First-principles data

Formula; System; Theory; Remark; Transition level above valence band of 4H-SiC (+1/0) [eV]; Transition level below conduction band of 4H-SiC (+1/0) [eV]; Transition level above valence band of amorphous SiO2 (+1/0) [eV]; Transition level below conduction band of amorphous SiO2 (+1/0) [eV]
oxygen vacancy near the interface between nitrided SiO2 and the polar faces of 4H-SiC; C-face 4H-SiC(000-1) with nitrided SiO2, site bonded to 2 Si in the amorphous SiO2, 5.4 Å from interface 2; DFT-HSE06; "one site in one model; the carrier is trapped on other atoms nearby; its rebonding leaves an atom further out short of a bond; this method missed its lab check"; 1.54; 1.60; 3.86; 3.62